HSE06 gives SrInGaO4 (strontium indium gallium oxide) in No. 82 a theoretical energy gap of 3.78 eV.

r²SCAN+rVV10 predicts that CsLi(NH2)2 in P6222 has a density ρ of 3.09 g cm⁻³, an energy above the lowest-energy combination of other phases of -14 meV atom⁻¹ and a cohesion energy of 3.21 eV atom⁻¹.

G0W0 from r²SCAN predicts that Hg2AsCl in No. 10 (start: r²SCAN) has a minimum direct gap from r²SCAN-based G₀W₀ of 0.85 eV and a difference between the direct and fundamental band gaps (G0W0 from r2SCAN) of 0.00 eV.

r²SCAN, static, by perturbation theory predicts that LaAl3P4 in Ama2 has a static Kurtz–Perry effective NLO coefficient d_KP of 107.07 pm/V and a maximum static SHG coefficient for parallel polarizations of 153.11 pm/V.

PBEsol predicts that the Th-Rh-In compound ThRhIn5 in No. 123 has a ρ_el-ph (T = 300 K, lowest-resistivity direction) of 13.07 μΩ cm, a ratio of the resistivity along the least conductive direction to that along the most conductive of 1.88, a phonon contribution to the electrical resistivity at 77 K (Ziman formula) of 3.08 μΩ cm, a temperature coefficient of resistivity (TCR) due to electron-phonon scattering at 300 K of 0.35 % per K, a Drude relaxation time at 300 K of 12.1 fs and a ħω_p (PBEsol) of 5.12 eV.

phonons alone in PBEsol, at 300 K gives ScAuGe (scandium gold germanide) in No. 186 an electron λ_mfp(300 K) of 48.7 nm.

G0W0 with spin-orbit coupling predicts that LaMgAsI2 in P2/m has a theoretical energy gap of 1.80 eV.

r²SCAN+rVV10 gives ZnZrNb2O8 (zinc zirconium niobium oxide) in No. 3 a magnetization M of 0.00 μB/atom.

PBEsol gives LaRuGe (lanthanum ruthenium germanide) in No. 129 a ρ_el-ph (T = 300 K, lowest-resistivity direction) of 43.24 μΩ cm, a ratio of the resistivity along the least conductive direction to that along the most conductive of 1.45, a phonon contribution to the electrical resistivity at 77 K (Ziman formula) of 10.42 μΩ cm, a temperature coefficient of resistivity (TCR) due to electron-phonon scattering at 300 K of 0.35 % per K, a Drude relaxation time at 300 K of 8.1 fs and a ħω_p (PBEsol) of 3.33 eV.

HSE06 gives PON in Cc a theoretical energy gap of 6.72 eV.

Boltzmann equation in PET-MAD, on a structure that the potential relaxed and DFT didn't predicts that cadmium hafnate in No. 161 (temperature: 300) has a relative coherence contribution to the lattice thermal conductivity at 300 K (BTE, machine-learned potential) of 7 %, a four-phonon scattering rate normalized to the total rate for heat-carrying phonons at 300 K (BTE with MLP force constants) of 16 % and a phonon MFP at 50% of cumulative κ_L at 300 K from the Boltzmann transport equation with an MLIP of 32.8 nm.

r²SCAN+rVV10 with independent particles and r²SCAN+rVV10's gap predicts that AgAlSe2 in P-4m2 has an IPA optical dielectric constant of 6.47 and a polarization anisotropy of the absorption onset of 0.72 eV.

DD-r²SCANH with spin-orbit coupling gives CaLa2Te4 (calcium lanthanum telluride) in No. 122 a smallest vertical gap relative to the band gap E_g, both from DD-r2SCANH of 0.00 eV.

r2SCAN predicts that the Lu-Ru-Zn compound Lu2RuZn in No. 225 has a theoretical energy gap of 0.00 eV.

PBEsol, at 300 K with vibrations gives the K-Sm-Hg-Tl compound KSm2Hg2Tl in No. 123 an atomic volume at 300 K with phonon contributions (PBEsol) of 29.37 A^3/atom.

r2SCAN gives VRu3B8 (vanadium ruthenium boride) in No. 25 a density ρ of 6.97 g cm⁻³, an energy above the lowest-energy combination of other phases of 60 meV atom⁻¹, a cohesion energy of 6.46 eV atom⁻¹ and an electronic DOS g(E_F) of 0.25 per eV per atom.